DFT results

ordered HgGeSe0.5S0.5 (#25), superlattice period 1 + 1 by HSE -> calculated band gap 0.0 eV
FeRuN4 (#10), superlattice period 1 + 1 by mBEEF -> calculated band gap 0.0 eV
Mg2ZnAl2 (#10) by HSE (remark: doubtful) -> density of electronic states g(E) within roughly 0.4 eV on either side of the Fermi level 0.321 states/eV per atom
ordered TiSi0.5Ge0.5 (#14), superlattice period 2 + 2 by MACE-MPA-0 (machine-learned potential) -> Hill-averaged shear modulus GH 75.92 GPa, VRH Young's modulus 193.9 GPa, polycrystalline Poisson's ratio ν (Hill average) 0.277, longitudinal wave velocity of the polycrystalline aggregate 6.813 km s⁻¹, isotropic aggregate VS 3.783 km s⁻¹, elastic Debye temperature θD 504.5 K